{"formula": "α-Al2O3", "sg": "R-3c, rhombohedral", "case": "hydrogen interstitial defect neighboring a hafnium-on-aluminum substitution, in its lowest form at each charge", "xc": "HSE06", "remark": "the pair may not be bound; not checked against measurements", "change in formation energy at a hydrostatic volume change of -1.5% (charge +2, Fermi level at the valence band top) [meV]": 401, "change in formation energy at a hydrostatic volume change of +1.5% (charge +2, Fermi level at the valence band top) [meV]": -396, "change in formation energy at -2% biaxial strain in the (001) plane (charge +2, Fermi level at the valence band top) [meV]": 727, "change in formation energy at +2% biaxial strain in the (001) plane (charge +2, Fermi level at the valence band top) [meV]": -292, "change in formation energy at -1% strain under uniaxial stress along [100] in the most favourable orientation (charge +2, Fermi level at the valence band top) [meV]": 84, "change in formation energy at +1% strain under uniaxial stress along [100] in the most favourable orientation (charge +2, Fermi level at the valence band top) [meV]": -75}
{"formula": "GaN", "case": "manganese-on-gallium substitution neighboring a lithium-on-gallium substitution, in its lowest form at each charge", "xc": "HSE06", "remark": "not checked against measurements", "change in formation energy at a hydrostatic volume change of -1.5% (charge 0) [meV]": -25, "change in formation energy at a hydrostatic volume change of +1.5% (charge 0) [meV]": 14, "change in formation energy at -2% biaxial strain in the (001) plane (charge 0) [meV]": -62, "change in formation energy at +2% biaxial strain in the (001) plane (charge 0) [meV]": -43, "change in formation energy at -1% strain under uniaxial stress along [100] in the most favourable orientation (charge 0) [meV]": -11, "change in formation energy at +1% strain under uniaxial stress along [100] in the most favourable orientation (charge 0) [meV]": -6}